According to r2SCAN+rVV10, glassy As–Te–S (5 at.% As, 55 at.% Te and 40 at.% S) (remark: a learned potential made the glass) has a density of 4.585 g/cm³, an E-modulus of 16.9 GPa, an average coordination number of 2.19, a mean nearest-neighbour bond distance of 2.544 Å and an E_form of 0.111 eV atom⁻¹.